Formula & Space group & System & Theory & Surface energy [J/m^2] \\
\hline
rhombohedral AlAs$_2$CuLi$_2$ & R3m & (11$\bar{2}$0) surface plane, d$_{slab}$ = 6.2 Å & PBEsol & 0.6 \\